The etch step *YF + HCl(g) → *YF-Cl + H (on 1 O), where Cl is shared with Y and Y (HCl splitting its H-Cl bond) on fluorinated bixbyite Y2O3(111) slab with a bridging F surface density of 3.1 nm⁻² (at a site with one Y that starts bonded to O at 2.21, O at 2.27, O at 2.30, O at 2.32, O at 2.34 and F at 2.40 Å, 1.94 nm² cell) was studied in r2SCAN+rVV10, where its length of the newly formed Y–Cl bond in the product equals 3.10 Å.